{"formula": "RbK2ScBr6", "sg": "R3", "xc": "DFT-HSE06", "volume [Å³/atom]": 38.8}
{"formula": "CdAlSiN3", "sg": "P21", "xc": "PET-MAD-S 1.6 (machine-learned potential)", "volume [Å³/atom]": 11.3}